DFT results

Within r²SCAN+rVV10, a restructured bare (001) surface of monoclinic ZrO2 following exchange of 5.6 oxygen atoms per nm² for 2 Br apiece (lateral cell area of 1.07 nm²) (remark: a rebuilt layer, which a real surface needn't reach; from a provisional projection) is found to have a mean ICOHP of the intact back bonds to O before the modification (surface Zr bonded to 2 Br of the added atoms) of -4.15 eV and a mean ICOHP of the intact back bonds to O after the modification (surface Zr bonded to 2 Br of the added atoms) of -4.38 eV.
Within r²SCAN+rVV10, TiO2-terminated tetragonal SrTiO3 (001), originally clean, after adsorbing 0.8 HBr per square nanometre (lateral cell area of 1.21 nm²) (remark: from a provisional projection) is found to have a mean ICOHP of the intact back bonds to O before the modification (surface Ti bonded to 1 Br of the added atoms) of -4.84 eV and a mean ICOHP of the intact back bonds to O after the modification (surface Ti bonded to 1 Br of the added atoms) of -3.99 eV.
Within r²SCAN+rVV10, initially bare α-quartz SiO2(0001), closed by siloxane bridges, after replacing 7.0 O per nm² by S (1.44 nm² cell) (remark: from a provisional projection) is found to have a mean ICOHP of the intact back bonds to O before the modification (surface Si bonded to 1 S of the added atoms) of -9.09 eV and a mean ICOHP of the intact back bonds to O after the modification (surface Si bonded to 1 S of the added atoms) of -8.82 eV.